CsRbSnI₆ (No. 216), neutral Rb_{Cs} defect, 36-atom simulation cell, with respect to the elemental phases | MACE-MPA-0+D3(BJ) (machine-learned potential) | energy of formation 0.26 eV
FeCoNi (No. 44), neutral V_{Fe} defect, 27-atom simulation cell, with respect to the elemental phases | SevenNet-0 (machine-learned potential) | energy of formation 1.32 eV
Ir, neutral Irᵢ defect, 27-atom simulation cell, with respect to the elemental phases | DFT-r2SCAN | energy of formation 11.38 eV
CdHg₂SeTe₂ (No. 156), neutral V_{Cd} defect, 24-atom simulation cell, with respect to the elemental phases | DFT-PBE | energy of formation 2.35 eV
MoW₂S₆, neutral S_{Mo} defect in a sheet, 36-atom simulation cell, with respect to the elemental phases | DFT-PBEsol | energy of formation 6.17 eV
BeMg₂S₂Se (No. 156), neutral Mg_{Be} defect, 24-atom simulation cell, with respect to the elemental phases | DFT-r2SCAN | energy of formation -1.55 eV
NbMoAl₆ (No. 123), neutral V_{Al} defect (next to 8 Al and 4 Nb), 32-atom simulation cell, with respect to the elemental phases | DFT-PBE | energy of formation 1.13 eV
Mg3CdZn2O6 (P3m1), neutral Zn vacancy (site 1 of 2), 36-atom cell, from the pure elements | PBE+D3 (remark: doubtful: it includes the strain energy of another functional's geometry) | energy of formation 5.76 eV
Mg₄SnSi₃N₈ (No. 81), neutral Hᵢ defect, 32-atom simulation cell, with respect to the elemental phases | MACE-MPA-0 (machine-learned potential) | energy of formation 0.66 eV
ordered Sn₀.₂₅Ge₀.₆₂₅Si₀.₁₂₅ (No. 156), neutral Hᵢ defect, 32-atom simulation cell, with respect to the elemental phases | DFT-PBEsol | energy of formation 1.01 eV
YSc₂Al₃N₆ (No. 12), neutral Y_{Sc} defect, 36-atom simulation cell, with respect to the elemental phases | vdW-DF (remark: doubtful: it includes the strain energy of another functional's geometry) | energy of formation 1.60 eV
YScInN3 (P3m1), neutral Sc-on-In antisite, 24-atom cell, from the pure elements | DFT (LDA) (remark: doubtful: it includes the strain energy of another functional's geometry) | energy of formation -4.38 eV
MoWSi4 (Cmmm), neutral Mo-on-W antisite, 36-atom cell, from the pure elements | PET-OMat-S (machine-learned potential) | energy of formation -0.45 eV
half-Heusler LaPtBi, neutral Bᵢ defect, 24-atom simulation cell, with respect to the elemental phases | MACE-MPA-0 (machine-learned potential) | energy of formation 2.94 eV
TaNbVN3 (P3m1), neutral V-on-Ta antisite, 24-atom cell, from the pure elements | DFT (LDA) | energy of formation 0.05 eV
BaCa₂PbO (No. 123), neutral V_{Pb} defect, 30-atom simulation cell, with respect to the elemental phases | DFT-PBEsol (remark: doubtful: it includes the strain energy of another functional's geometry) | energy of formation 2.53 eV